## Ag5Au3 in Amm2
PET-OMat-S (machine-learned potential) results
shear modulus (Hill average): 21.28 GPa
Young's modulus (Hill average): 59.75 GPa
Poisson's ratio (Hill average): 0.404
longitudinal speed of sound in a polycrystal: 3.169 km/s
transverse speed of sound in a polycrystal: 1.272 km/s
elastic Debye temperature: 164.2 K

## Cu1 La1 S3 in R-3c
MACE-MPA-0 (machine-learned potential) results
shear modulus (Hill average): 12.59 GPa
Young's modulus (Hill average): 36.08 GPa
elastic constant C11: 114.6 GPa
elastic constant C12: 94.24 GPa
elastic constant C13: 70.12 GPa
elastic constant C33: 119.6 GPa

## Ir4Pt6Ni2CuAu3 in P1
MACE-MPA-0 (machine-learned potential) results
shear modulus (Hill average): 62.77 GPa
Young's modulus (Hill average): 172.2 GPa
Poisson's ratio (Hill average): 0.372
longitudinal speed of sound in a polycrystal: 4.060 km/s
transverse speed of sound in a polycrystal: 1.833 km/s
elastic Debye temperature: 249.2 K

## Au5 Ru1 in C2/m
PET-OMat-S (machine-learned potential) results
shear modulus (Hill average): 27.76 GPa
Young's modulus (Hill average): 78.25 GPa
Poisson's ratio (Hill average): 0.409
longitudinal speed of sound in a polycrystal: 3.226 km/s
transverse speed of sound in a polycrystal: 1.263 km/s
elastic Debye temperature: 164.9 K